Simulation summary

## NbWMn4 (P-3m1), +3% biaxial strain in the (0001) plane, other dimensions held
PBEsol results
computed band gap E_g: 0.0 eV

## RbPtO6I (P-31c)
HSE06 results
computed band gap E_g: 3.9 eV

## anatase TiO2 (I41/amd), -0.5% uniaxial strain along [100]
HSE06 results
computed band gap E_g: 3.7 eV
expt.: unstrained TiO2 (anatase, I41/amd): band gap = 3.3 eV (298 K, stated as direct)

## In3GaN4 (R-3m), at 7.5 GPa
LDA results
computed band gap E_g: 0.5 eV

## Sr2MoCdO6 (Fm-3m), on the lattice of Sr2UCdO6
HSE06 results
computed band gap E_g: 3.5 eV

## Sr6LiMgIn4 (C2/m), -1% uniaxial strain along [100]
r2SCAN results
computed band gap E_g: 0.0 eV

## Ag2ZnGa2S5 (Cm), -1.5% biaxial strain in the (001) plane, other dimensions held
WC results
computed band gap E_g: 0.7 eV

## orthorhombic WSnO4
AK13 results
computed band gap E_g: 1.8 eV
expt.: band gap = 1.7 eV (α, orthorhombic)

## Ta4Au (Fmmm)
MS-B86bl results
computed band gap E_g: 0.0 eV

## In3PSb2 (Cm)
HSE06 results
computed band gap E_g: 0.0 eV

## CoAuSn (I4/mmm)
LDA results
computed band gap E_g: 0.0 eV

## Nb5Ni (P4/mmm)
r2SCAN results
computed band gap E_g: 0.0 eV